Simulation summary

PBEsol gives Ga substituting for Si (site 2 of 3) in NbSi3C4 (P3m1) (1 in 12) (remark: doubtful: the average over energy may be far from the value at the Fermi level itself, and can even change the other way) a density of states N(E) averaged over approximately EF ± 0.4 eV of 0.240 states/eV per atom.
PBE predicts that the point defect Cl(N) (site 1 of 2) in HfZr2CN2 (Imm2) (10% Cl) has a density of states N(E) averaged over approximately EF ± 0.4 eV of 0.286 states/eV per atom.
LDA gives HfNbN2 (P-6m2) a density of states N(E) averaged over approximately EF ± 0.4 eV of 0.355 states/eV per atom.
PBEsol gives the point defect P(N) (site 2 of 4) in TaMoN2 (P3m1) (1 in 16) a density of states N(E) averaged over approximately EF ± 0.4 eV of 0.323 states/eV per atom.
BLYP predicts that the point defect H(i)^{×} in Ba2TiTaO6 (P4/mmm) (30-atom cell) has a density of states N(E) averaged over approximately EF ± 0.4 eV of 0.176 states/eV per atom.
optB88-vdW predicts that the point defect Se(S) in cobalt disulfide (Pa-3) (6.25% Se) has a density of states N(E) averaged over approximately EF ± 0.4 eV of 0.570 states/eV per atom, a spin polarisation near the Fermi level of 22.08 % and a largest local spin magnetic moment μ_spin of 0.795 μ_B.
SCAN predicts that ordered Hf0.25Ti0.75N (Cmmm) has a density of states N(E) averaged over approximately EF ± 0.4 eV of 0.404 states/eV per atom.
PBE predicts that the point defect Pb(Ga) in LiPdGa2 (Fm-3m) (1 in 16) has a density of states N(E) averaged over approximately EF ± 0.4 eV of 0.272 states/eV per atom.